Computed values

At the r2SCAN level, the (110) surface of Ti3NiAl2O (Fd-3m) (ending in half a plane of Al over 2 Ti) shows a work function of 3.65 eV. At the r2SCAN+rVV10 level, the (001) surface of Ba7Bi3O2 (I4/mmm) (ending in BaBi over Ba2O) shows a work function of 2.74 eV. According to r2SCAN, a platinum pyrophosphate(010) slab (P21/c, monoclinic) (outermost layer a half layer of Pt, subsurface O) has a work function of 7.87 eV. At the r2SCAN level, the (101) surface of SrMg2InGe (I4mm) (ending in Sr over Mg) shows a work function of 2.11 eV. According to r2SCAN, a Ca4Pd4Si3(001) slab (C2/c, monoclinic) (outermost layer Pd, subsurface Si) has a work function of 2.66 eV. According to r2SCAN, the (0001) surface of Zr5AlPb3 (P63/mcm) (ending in Zr2Al over Zr3Pb3) has a work function of 3.34 eV. At the r2SCAN level, the (101) surface of Zr4NbGa3 (I4/mcm) (ending in Zr over Ga) shows a work function of 3.63 eV. At the r2SCAN level, a La2PtCu(010) slab (Pmc21, orthorhombic) (outermost layer a half layer of LaCu, subsurface LaCu) shows a work function of 2.73 eV. At the r2SCAN level, the (011) surface of CaIrO3 (Cmcm) (ending in 2 O over O) shows a work function of 4.92 eV. At the r2SCAN level, a Ca3Mg3In2Ga(11-21) slab (P-62m, hexagonal) (outermost layer a half layer of Mg, subsurface a half layer of Ga and Ca) shows a work function of 3.46 eV. At the r2SCAN level, a Zr4CN3(210) slab (Pm-3m, cubic) (outermost layer ZrN (out of Zr2CN), subsurface Zr2N2) shows a work function of 2.31 eV. At the r2SCAN level, a BaAlGe(0001) slab (P-6m2, hexagonal) (outermost layer Ba, subsurface AlGe) shows a work function of 2.68 eV. According to r2SCAN, a Ti4CrC5(10-11) slab (R-3m, rhombohedral) (outermost layer a half layer of C, subsurface Ti, C, Ti, C and Cr) has a work function of 3.68 eV. At the r2SCAN+rVV10 level, an InTe2Se(10-1) slab (P21/m, monoclinic) (outermost layer Te (out of TeSe), subsurface Se (out of TeSe) and Te) shows a work function of 5.32 eV. According to r2SCAN, a Mg2PtZn3(01-12) slab (R-3m, rhombohedral) (outermost layer a half layer of Zn, subsurface Mg) has a work function of 3.99 eV. According to r2SCAN, the (111) surface of Li2MgIr (P-43m) (ending in 3 Li over LiMg3) has a work function of 3.23 eV.